a parallel bilayer of WSi2N4 sliding from AbBcBbA BcCaCcB to AbBcBbA CaAbAaC stacking, under a vertical pressure of 1 GPa, sites lettered from the bottom, anions in capitals
functional: optB86b-vdW
remark: the same calculation in r2SCAN+rVV10 missed its lab check
width of a shear domain wall (Frenkel-Kontorova model): 6.47 nm

unsupported 6-cation-layer HfO2 (001) slab cleaved from the tetragonal P42/nmc phase, indexed with a = 3.6 Å, b = 3.6 Å, c = 5.2 Å, coverage of 1 HCl per 25 Å² on each surface
functional: one-shot HSE06 on r2SCAN+rVV10 orbitals and geometries
remark: not checked against measurements; the film left that phase as it relaxed, and what it became depends on the search; the bare film is only metastable
energy change from the bare film (per HCl taken up, negative if favorable): -2.030 eV

Si(100)-(2×1) with coadsorbed NH2 and H (one pair per dimer, all NH2 along one edge of the dimer row), band of the N-H stretch of NH bonded to Hf and Si (one mode per cell) at the reacting site after the step N-H* + Hf(NEtMe)4 → N-Hf(NEtMe)3* + HNEtMe, 1.2 nm² surface cell
functional: r2SCAN+rVV10
remark: the product may have lower forms
harmonic wavenumber: 3469 cm-1
anharmonic wavenumber (Morse estimate): 3309 cm-1
harmonic wavenumber with D in place of H: 2534 cm-1

gaseous YCp2Br, name: bromobis(cyclopentadienyl)yttrium
functional: binary-encounter-Bethe (BEB) theory on G0W0 levels//ωB97X-D3(BJ)
remark: not checked against measurements
electron-impact ionization rate coefficient (Maxwellian electrons, kT = 2 eV): 1.5e-15 m³/s
electron-impact ionization rate coefficient (Maxwellian electrons, kT = 3 eV): 1e-14 m³/s
electron-impact ionization rate coefficient (Maxwellian electrons, kT = 5 eV): 5.7e-14 m³/s
electron-impact ionization rate coefficient (Maxwellian electrons, kT = 10 eV): 2.6e-13 m³/s

octafluorocyclobutane adsorbed on Ge(100)-(2×1), with one OH and one H on each dimer, and every OH on the same side of the row, non-dissociative adsorption, θ = 0.78 nm⁻²
functional: r2SCAN+rVV10
net Bader charge on the adsorbate: -0.04 e
vacuum level shift on adsorption: 0.02 eV

the reaction (CH3)3CNH2* + O* → (CH3)3CNH* + OH* on Mo(110) precovered with 10.7 O per nm², 1.12 nm² cell
functional: RPBE//rev-vdW-DF2
remark: the layer has a lower arrangement that the search missed; the layer rearranges into a higher form than its reference, and a lower one may exist
activation barrier from the separately adsorbed reactants: 1.40 eV
energy of the transition state less that on the clean surface, both relative to the gas: 0.99 eV

3C-SiC (F-43m) with O on 6.25% of the Si sites (3.0×10²¹ cm⁻³), periodic array of neutral dopants, at the undoped r2SCAN lattice, site symmetry mm2, no spin-orbit coupling
functional: TASK on r2SCAN geometries
remark: not checked against measurements
shift on doping of the fourth-lowest level into which the valence band edge splits (majority spin): 0.421 eV
spectral weight of the fourth-lowest level into which the valence band edge splits (majority spin): 14 %

sphalerite-type AlN with In and Y occupying 4.17% and 4.17% of the cation sublattice, respectively, relaxed lattice parameters and positions (zero stress), one Al44In2Y2N48 SQS, no configurational averaging
functional: HSE06 on r2SCAN+rVV10 geometries
remark: not checked against measurements
energy relative to the wurtzite phase: 55.1 meV per formula unit

wurtzite AlN [P63mc], Ge on Al's site next to Si on Al's site, charge +1, spin 1/2, about Cs symmetry, nucleus: Al with 4 N at 1.88 to 1.90 Å, 3.16 Å from the atom with the most spin, mean of 2 alike
functional: DD-PBE0 on HSE06 geometries
remark: this charge is never the stable one
net spin on the atom (in its Voronoi cell): 0.008 electrons

AbC BcA-stacked HfSSe/HfS2 heterobilayer with HfSSe on top, ordered Se-Hf-S from the bottom, stacking sequence read from the bottom up, capital letters denote anions, lattice-matched by strain
functional: HSE06 on r2SCAN+rVV10 geometries
remark: not checked against measurements
calculated band gap: 1.3 eV

O-precovered Ru(0001) (0.25 ML, hcp sites, 2×2), C atom (in C13H17HfO; bonded to 3 C and Hf; one of 2 alike) of reacted Hf(MeCp)2Me(OMe) (split into C13H17HfO (on O) and CH3 (on Ru)), surface coverage 0.57 nm⁻²
functional: r2SCAN ΔSCF on r2SCAN+rVV10 geometries
remark: its lab check passed, but had no case like this; other products may be lower
core-level C 1s binding energy (from the Fermi level, calibrated to one measured line): 284.74 eV

gaseous ReCl2, name: rhenium dichloride
functional: G0W0@ωB97X-D3(BJ)//ωB97X-D3(BJ)
remark: not checked against measurements
binding energy of occupied level 1 (counted from the highest, with levels of like energy grouped): 9.4 eV
binding energy of occupied level 2 (counted from the highest, with levels of like energy grouped): 10.9 eV
binding energy of occupied level 3 (counted from the highest, with levels of like energy grouped): 11.6 eV
binding energy of occupied level 4 (counted from the highest, with levels of like energy grouped): 11.6 eV
binding energy of occupied level 5 (counted from the highest, with levels of like energy grouped): 12.1 eV
binding energy of occupied level 6 (counted from the highest, with levels of like energy grouped): 12.2 eV

α-cristobalite SiO2(101) with 4.9 single silanols per nm², band of the Si-O stretch of O bonded to Mo and Si (mixed with the symmetric Mo-O stretch of O bonded to Mo; Mo-O stretch of O bonded to Mo and Si; one mode per cell) at the reacting site after the step O-SiMe3* + MoO2Cl2 → O-MoO2Cl* + SiMe3Cl (earlier: SiMe3(NMe2) binds at O-H and loses NMe2 as HNMe2), 1.6 nm² cell
functional: DFT-PBEsol
remark: the product may have lower forms
mean length of the stretching bonds: 1.641 Å

CdTe (F-43m) with Sb on 6.25% of the Te sites (9.0×10²⁰ cm⁻³), periodic array of neutral dopants, at the undoped r2SCAN+rVV10 lattice, no spin-orbit coupling
functional: TASK on r2SCAN geometries
remark: the same calculation in HSE06 missed its lab check; the mass is rough, as the band is strongly mixed
optical effective mass of the holes: 0.625 m_e
unscreened plasma energy: 1.41 eV

clean (100) surface of TiN, reaction CoCp2 → Co(C5H5)* + C5H5* (dissociative adsorption), 1.16 nm² supercell
functional: RPBE//r2SCAN+rVV10
remark: not checked against measurements
reaction energy (from the separated reactants to the product, at the best site found): -0.75 eV

the reaction ZrCpCl* → Zr(Cp)* + Cl* on Al-terminated D023-ZrAl3(110)
functional: rev-vdW-DF2
remark: this method puts whole depositions too far uphill
reaction energy (each species adsorbed separately): -0.09 eV

CoCp(CO)2 adsorbed on Co/Si-terminated CoSi(100) precovered with 5.1 CH3 per nm², supercell area of 1.56 nm²
functional: r2SCAN+rVV10//rev-vdW-DF2
remark: the same calculation in rev-vdW-DF2 missed its lab check on clean surfaces; the slab's lower magnetic state isn't used
adsorption energy (negative if bound): -1.87 eV
change in adsorption energy from the clean surface (positive if weaker): 0.63 eV

clean (1-102) face of Al2O3 in the alpha phase, surface O atom (bonded to H and 3 Al; donating an H bond to S; 0.1 Å above the adsorbate-free surface's top heavy atom) beside reacted H2S (split into SH (on Al) and H (on O)), surface coverage 0.82 nm⁻²
functional: r2SCAN on r2SCAN+rVV10 geometries
remark: other products may be lower
Bader charge of O (ground state): -1.55 e
Bader charge of O (with the core hole, counting its charge): -0.96 e

the aqueous cleavage of the Si-Si bond of SiF3-Si(SiH3)2GeH3 (a cluster model of SiGe) by F⁻, 3 further explicit waters, etchant at 1 mol/L, associative path
functional: ωB97M-V/SMD//B3LYP-D4
remark: this method missed its lab check
Gibbs energy of the first intermediate relative to the separated reactants (adduct, 25 °C): -25.5 kJ/mol
Gibbs energy of the second transition state relative to the separated reactants (Si-O forms, 25 °C): -5.8 kJ/mol
Gibbs energy of the second intermediate relative to the separated reactants (adduct, 25 °C): -16.2 kJ/mol
Gibbs energy of the third intermediate relative to the separated reactants (with the bond broken and a new group on the center, 25 °C): 0.8 kJ/mol
Gibbs energy of the product complex relative to the separated reactants (25 °C): -120.2 kJ/mol

one N2 molecule on a pristine isolated InSe monolayer
functional: r2SCAN+rVV10
remark: r2SCAN+rVV10 missed its lab check on the few such cases measured
adsorption energy (in its physisorption well, negative if bound): -0.079 eV
energy relative to the free gas (in its well within the opening): 2.36 eV

aqueous conversion of [Ca(C4H4O6)(OH)(H2O)5]⁻ (pentagonal bipyramidal, singlet, ligand bound by 1 carboxyl O, protonated at alcohol O ×2) to [Ca(C4H3O6)(H2O)5]⁻ (pentagonal bipyramidal, singlet, ligand bound by 1 alcohol O and 1 carboxyl O, protonated at alcohol O), balanced by liquid water; ligand, in any protonation state: L-tartrate
functional: ωB97M-V/SMD//B3LYP-D4 with 12 explicit outer waters and a learned potential's vibrations
remark: not checked against measurements; unsure by about 10 kJ/mol
standard Gibbs energy change at 25 °C: 12.0 kJ/mol

wurtzite GaN [P63mc], Si on Ga's site next to a vacancy of Ga, net spin 1 μB at charge +1 and 2 μB at charge 0
functional: DD-r2SCAN
remark: the spin is unsure; may be a broken-symmetry spin state; the carrier changes its orbital on the way; such barriers missed their lab check, and real ones can be far lower
classical capture barrier from the configuration-coordinate curves (hole capture at charge 0): 0.17 eV
Marcus capture barrier (hole capture at charge 0): 0.18 eV

reaction Si3H8* → SiH3SiH2* + SiH3* on Si-terminated tetragonal WSi2(112) precovered with 4.8 CH3 per nm², supercell area of 1.24 nm²
functional: rev-vdW-DF2
remark: this method missed its lab check on clean surfaces' barriers; the layer rearranges into a higher form than its reference, and a lower one may exist; the barrier may be too high, as the path starts above the reactants' lowest state; DFT didn't follow the whole path
reverse activation barrier from the separately adsorbed products: 1.22 eV

anatase titania [I4_1/amd], substitutional Mn impurity at the Ti site (Mn_Ti), charge +1, spin 2, about Cs symmetry, nucleus: Ti with 6 O at 1.91 to 1.99 Å, 3.0 Å from the atom with the most spin
functional: DD-PBE0 on HSE06 geometries
remark: not checked against measurements; a lower, rearranged state exists; a state with opposed spins is lower; the ground state is unsure
quadrupole coupling eQVzz/h of ⁴⁷Ti: -5.35 MHz